Calculated properties

MACE-MPA-0 (machine-learned potential) run on trigonal STeZn2 (P3m1), +3% axial strain in the [11-20] direction finished: total energy per atom referenced to zero strain = 3.465 meV/atom, uniaxial stress σ (positive in tension) = 1.480 GPa
SevenNet-l3i5 (machine-learned potential) run on orthorhombic CdPb2S3 (Immm), (001) in-plane biaxial strain of +1.6% finished: total energy per atom referenced to zero strain = 3.762 meV/atom, mean in-plane stress σ∥ (positive = tensile) = 1.488 GPa
DFT-PBEsol run on rhombohedral AlN2Sc (R-3m), -0.8% axial strain in the [11-20] direction finished: total energy per atom referenced to zero strain = 0.849 meV/atom, uniaxial stress σ (positive in tension) = -3.343 GPa
SCAN+rVV10 run on ZrRhSb (F-43m), +1.5% biaxial strain in the (110) plane, other dimensions held finished: total energy per atom referenced to zero strain = 9.996 meV/atom, mean in-plane stress σ∥ (positive = tensile) = 5.253 GPa